Simulation summary

We ran transition-state theory on r2SCAN+rVV10 on the reaction Si-O + HBr → Si-Br + H-O of one molecule with one Si-O bond in borophosphosilicate glass with three B and two P to 14 Si (modelled as Si28B6P4O75) (at one 1.63 Å bond picked as typical, with the attacked Si bonded to 4 O, and the leaving O to 2 Si at an angle of 141° to the bond) (remark: not checked against measurements; the glass is a bond-switching model; no tunnelling or back reaction) and found that its log10 of the attempt frequency in s⁻¹ at 900 °C, including the zero-point energy factor is 11.9. When the reaction Si-O + H2S → Si-SH + H-O of one molecule with one Si-O bond in fluorosilicate glass (SiOF) with 7 atomic percent fluorine (model composition Si36F8O68) (for one representative 1.62 Å Si–O bond, attacked Si coordinated by 4 O, leaving O by 2 Si, Si–O–Si angle 142°) is calculated with transition-state theory on r2SCAN+rVV10 (remark: not checked against measurements; the glass is a bond-switching model; no tunnelling or back reaction), the log10 of the attempt frequency in s⁻¹ at 900 °C, including the zero-point energy factor is 11.2. We ran transition-state theory on r2SCAN+rVV10 on the reaction Ge-Se + CH3OH → Ge-OCH3 + H-Se of one molecule with one Ge-Se bond in amorphous GeSe (at one 2.4 Å bond picked as typical, with the attacked Ge bonded to 2 Se and 2 Ge, and the leaving Se to 2 Ge at an angle of 96° to the bond) (remark: not checked against measurements; a learned potential made the glass; no tunnelling or back reaction) and found that its log10 of the attempt frequency in s⁻¹ at 25 °C, including the zero-point energy factor is 14.9, its lg k at 400 °C (rate constant k in s⁻¹, reactant molecule already beside the bond) is -9.5, its log10 of the rate in s⁻¹, normalized per bond, at the equilibrium gas loading for 1 bar and 400 °C is -13.0, its log10 of the attempt frequency in s⁻¹ at 400 °C, including the zero-point energy factor is 13.6, its lg k at 900 °C (rate constant k in s⁻¹, reactant molecule already beside the bond) is -0.1 and its log10 of the rate in s⁻¹, normalized per bond, at the equilibrium gas loading for 1 bar and 900 °C is -5.4. When the reaction Al-O + H2 → Al-H + H-O of one molecule with one Al-O bond in non-crystalline HfAl2O5 (one typical bond, r(Al–O) = 1.79 Å, CN(attacked Al) = 4 O, CN(leaving O) = 1 Al + 2 Hf, θ at O = 120°, 128° relative to the bond) is calculated with transition-state theory on r2SCAN+rVV10 (remark: not checked against measurements; a learned potential made the glass; other bonds change too; the attacked bond doesn't fully break; no tunnelling or back reaction), the log10 of the attempt frequency in s⁻¹ at 25 °C, including the zero-point energy factor is 13.3, the log10 of the attempt frequency in s⁻¹ at 400 °C, including the zero-point energy factor is 12.9 and the log10 of the attempt frequency in s⁻¹ at 900 °C, including the zero-point energy factor is 12.7. We ran transition-state theory on r2SCAN+rVV10 on the reaction Si-O + NH3 → Si-NH2 + H-O of one molecule with one Si-O bond in amorphous HfSiO4 (at one 1.62 Å bond picked as typical, with the attacked Si bonded to 4 O, and the leaving O to 2 Si at an angle of 133° to the bond) (remark: not checked against measurements; a learned potential made the glass; other bonds change too; includes the molecule's move from another atom, where it may react more easily; a higher saddle may lie on the way; the search may have missed a lower form; no tunnelling or back reaction) and found that its log10 of the attempt frequency in s⁻¹ at 25 °C, including the zero-point energy factor is 14.7, its log10 of the attempt frequency in s⁻¹ at 400 °C, including the zero-point energy factor is 13.5 and its log10 of the attempt frequency in s⁻¹ at 900 °C, including the zero-point energy factor is 13.1.